With RS-DDH, we obtain for Cd2SeTe [P3m1] (+4.5% shear strain between [0001] and [11-20]) a theoretical E_g of 1.1 eV.
Calculations on FePtSe [P-3m1] with SOGGA yield a theoretical E_g of 0.0 eV.
With SCAN+rVV10, we obtain for CdHfN2 [P3m1] (on the lattice of ZnHfN2) a theoretical E_g of 2.3 eV.
Calculations on PtNi7 [P-6m2] (+2.4% biaxial strain in the (0001) plane, other dimensions held) with hybrid DFT (HSE06) yield a theoretical E_g of 0.0 eV.
Calculations on YTeF [P6_3/mmc] (+3.6% uniaxial strain along [11-20], other dimensions held) with hybrid DFT (HSE06) yield a theoretical E_g of 1.3 eV.
With DFT-PBEsol, we obtain for ZnGa5 [Cmmm] a theoretical E_g of 0.0 eV.
With LAK, we obtain for NbRu2Ag [P4/mmm] a theoretical E_g of 0.0 eV.
Calculations on HfZrVTe6 [Cm] (spins ferromagnetic) with HSE06+D3(BJ) yield a theoretical E_g of 0.0 eV.
Calculations on AlF2Br [C2/m] with HSE06+D3 yield a theoretical E_g of 5.7 eV.
Calculations on Sr2OSe [P4/nmm] with DFT (LDA) yield a theoretical E_g of 2.3 eV.
With HSE06+D3(BJ), we obtain for C8H5ClN4 [P-1] a theoretical E_g of 3.9 eV.
Calculations on ordered Mg0.25Cd0.75S0.25Te0.75 [R3m] with TPSSh yield a theoretical E_g of 1.3 eV.